Calculated properties

(101) face of α-cristobalite SiO2 bearing 2.4 –OSi(CH3)3 and 2.4 –OH groups per square nanometer, band of the rock of CH3 bonded to Si (mixed with the motion of the slab's own bonds; 4 modes per cell) at the reacting site before the step O-H* + SiMe3(NMe2) → O-SiMe3* + HNMe2, 1.6 nm² cell by r2SCAN+rVV10 (remark: not checked against measurements; one of several forms of this termination; less sure, as it couples to atoms that were held) → IR intensity per cell with the field normal to the surface 64 km/mol